Calculated properties

When a Zn atom (bonded to 5 O; 3.04 Å from the defect) at interstitial H (charge -1; as H on metal; nearest metals Ga at 1.6 Å, Zn at 1.7 Å, In at 2.9 Å, Zn at 3.0 Å and Zn at 3.5 Å) in InGaZnO4 in the amorphous state is calculated with LAK on r2SCAN geometries (remark: such values missed their lab check; a learned potential made the glass; usually not the lowest form at this charge; includes a lasting rearrangement of the glass), the ⁶⁷Zn quadrupolar coupling constant C_Q is 20.5 MHz.